r²SCAN+rVV10 run on ferroelectric t-PbZr0.5Ti0.5O3(001) (P4mm) between (001)-oriented silver plates with no voltage across them, 17 cation planes thick, ending in PbO, ordered alloy, fcc Ag strained to fit the film, single domain (remark: not checked against measurements; an interface reacted) finished: polarization perpendicular to the film for the geometry of its central layers, taken at zero electric field = 82.6 μC cm⁻², electric displacement field (D) at the film midplane = 82.1 μC cm⁻², out-of-plane strain ε33 at the film's midplane (reference: bulk at the same in-plane lattice) = -0.1 %
r²SCAN+rVV10 run on wurtzite ZnO(0001) film sandwiched between N-terminated NbN(111) electrodes under short-circuit conditions, 8 cation planes thick, rock-salt NbN strained to fit the film, abrupt single-domain model (remark: not checked against measurements; an electrode reconstructed; carriers spilled into the film in r2SCAN+rVV10, so barriers and fields reflect a pinned band edge, not the interface) finished: out-of-plane zero-field polarization of the structure at the film center, relative to the layered hexagonal phase = 86.4 μC cm⁻²